First-principles data

Task: estimate the r2SCAN result for V12FeGa3 [Pmmm].
Answer: formation energy -0.20 eV per atom

Task: estimate the r2SCAN result for ZrNbC2 [R-3m].
Answer: formation energy -0.84 eV per atom